Calculated properties

MgB2C2 (Pnnm) was studied in LC-ωPBE, where its calculated largest gap near E_F equals 6.965 eV and its calculated gap between the highest occupied and lowest unoccupied levels equals 6.965 eV. Within optPBE-vdW, the (100) surface of K2NaScF6 (I4/m) (8.9 Å film) (remark: doubtful: it includes the strain energy of another functional's geometry) is found to have a γ_surf of 0.74 J/m². Within vdW-DF3-opt1, Zr2TaS5Te (Cm) is found to have a density of states N(E) averaged over approximately E_F ± 0.4 eV of 0.404 states/eV per atom. Within DFT (PBEsol), BaPt4B4 (I4/m) is found to have a density of states N(E) averaged over approximately E_F ± 0.2 eV of 0.204 states/eV per atom, a G_Hill of 48.34 GPa, a polycrystalline Young's modulus (Hill) of 133.4 GPa, a c11 of 287.5 GPa, a c12 of 141.9 GPa and a c13 of 147.6 GPa. Within DFT (r2SCAN), the (100) surface of Fe3Ir (Pmmn) (4.0 Å film) is found to have a magnetic moment per atom of 2.52 μB/atom. Within hybrid DFT (HSE06), the neutral Va_Br defect (site 1 of 2) in Cs2AsBr5 (I4mm) (32-atom cell) is found to have a calculated largest gap near E_F of 2.278 eV, a calculated gap between the highest occupied and lowest unoccupied levels of 2.278 eV, a net magnetic moment of the simulation cell (spin only) of 1 Bohr magnetons and a max. atomic spin moment m_s of 0.557 Bohr magnetons. ScZrIn (I4mm) was studied in vdW-DF2, where its density of states N(E) averaged over approximately E_F ± 0.2 eV equals 0.721 states/eV per atom and its average electron speed at the Fermi level equals 3.435 10⁵ m/s. HgSn3SbP (P21/m) was studied in DFT (r2SCAN), where its density of states N(E) averaged over approximately E_F ± 0.4 eV equals 0.355 states/eV per atom. A neutral Ca vacancy in Ca2Zn3InGa4 (P-4m2) (30-atom cell) was studied in DFT (r2SCAN), where its mean outward displacement of first-shell atoms from the defect site equals -0.013 Å and its maximum host-atom displacement equals 0.081 Å. A (11-20) thin film of Fe6Co (about 10 Å thick ({321} on the underlying cubic axes), with Ru for the outermost Fe) was studied in DFT (LDA), where its workfunction equals 4.82 eV. A (110) thin film of CaLaS2 (about 12 Å thick ({100} on the underlying cubic axes), with Mg for the outermost Ca) was studied in WC, where its workfunction equals 2.44 eV. Within DFT (r2SCAN), TiSi7C8 (Cm) is found to have a unit cell dimension a of 21.12 Å, a length of lattice vector b of 3.103 Å and a unit-cell parameter c of 5.387 Å. The neutral Al_Ni defect in NiAl12 (Im-3) (52-atom cell, Ni-rich) was studied in rev-vdW-DF2 (remark: doubtful: it includes the strain energy of another functional's geometry), where its formation energy equals 1.72 eV. Within DFT (PBEsol), Nb2PtAl3 (R-3m) is found to have a bulk modulus of 180 GPa. Ru substituting for Si in Mg2SiO4 (Cmc21) (1 in 6) was studied in r²SCAN+D3(BJ)-ATM, where its ΔE_sub equals 5.42 eV. The Zn_Sn defect in L12 Pt3Sn (Pm-3m) (11.1% Zn) was studied in HSE12s, where its density of states N(E) averaged over approximately E_F ± 0.4 eV equals 0.319 states/eV per atom.